- Si, B at a substitutional site adjacent to Ga at a substitutional site (B_{Si}–Ga_{Si}), charge -1, spin 1/2, about C3v symmetry, nucleus: Si with 4 Si at 2.36 to 2.37 Å, 6.08 Å from the atom with the most spin, mean of 3 alike: hybrid DFT (HSE06) (remark: probably depends on the cell's size) net spin on the atom (in its Voronoi cell) 0.021 electrons, net s spin on the atom (in its PAW sphere) 0.001 electrons, net p spin on the atom (in its PAW sphere) 0.010 electrons, net d spin on the atom (in its PAW sphere) 0.001 electrons